Computed values

harmonic transition-state theory on RPBE//rev-vdW-DF2 predicts that the decomposition of CH₃CH(CH₃)OH* into CH₃CH(CH₃)O* and H* over Ru(0001) with MeCp preadsorbed at 1.9 × 10¹⁴ cm⁻² (1.59 nm² cell) (remark: any barrier to entering the layer is left out; may be too fast, as any rise to the separated fragments isn't counted) has a log10 of the probability of reaction per impinging gas molecule at 300 °C, provided the layer does not block it of -10.8.
harmonic transition-state theory on optB88-vdW//rev-vdW-DF2 gives (CH₃)₂NNH₂* → CH₃N(CH₂)NH₂* + H* on Mo(110) precovered with 10.7 F/nm² (1.12 nm² cell) (remark: the same calculation in rev-vdW-DF2 missed its lab check on clean surfaces' barriers; the layer has a lower arrangement that the search missed; the barrier may be too high, as the path starts above the reactants' lowest state; the layer rearranges into a higher form than its reference, and a lower one may exist; any barrier to entering the layer is left out; may be too fast, as any rise to the separated fragments isn't counted) a log10 of the probability of reaction per impinging gas molecule at 300 °C, provided the layer does not block it of 0.0.